AlLaSiS5 [P31, #144]
functional: r2SCAN+rVV10
net magnetic moment: 0.00 μB per atom

Ti4GaO8 [Cm, #8]
functional: r2SCAN+U
remark: the magnetic order is undecided
net magnetic moment: 0.07 μB per atom

Ba2La2MgIr2O12 [R-3]
functional: DFT (r2SCAN)
remark: the magnetic order is undecided
net magnetic moment: 0.00 μB per atom

ordered Sn0.25Ge0.5Si0.25 [I-42d, #122]
functional: DFT (r2SCAN)
net magnetic moment: 0.00 μB per atom

MgCoC [P42/mmc]
functional: DFT (r2SCAN)
net magnetic moment: 0.00 μB per atom

Mo7B2 [Pmmn]
functional: DFT (r2SCAN)
net magnetic moment: 0.00 μB per atom

Ga2Mg2S5 [P-3m1, #164]
functional: r2SCAN+rVV10
net magnetic moment: 0.00 μB per atom

Ti2Pt3Ag [Pmma]
functional: DFT (r2SCAN)
net magnetic moment: 0.00 μB per atom

NbY2O5 [C2/m, #12]
functional: DFT (r2SCAN)
net magnetic moment: 0.00 μB per atom

V2OCl4 [C2/m, #12]
functional: r2SCAN+U+rVV10
net magnetic moment: 0.00 μB per atom

CoNiAl3 [P3m1]
functional: DFT (r2SCAN)
net magnetic moment: 0.00 μB per atom

NdYSc2O6 [Pm]
functional: DFT (r2SCAN)
remark: 4f moments left out
net magnetic moment: 0.00 μB per atom

Ga8C [P-1, #2]
functional: DFT (r2SCAN)
net magnetic moment: 0.00 μB per atom

Fe3KO5 [R3, #146]
functional: r2SCAN+U
net magnetic moment: 0.00 μB per atom

IrCo3Mn2 [P-3m1, #164]
functional: DFT (r2SCAN)
net magnetic moment: 2.29 μB per atom

InHg2AgTe4 [Pmn21, #31]
functional: r2SCAN+rVV10
net magnetic moment: 0.00 μB per atom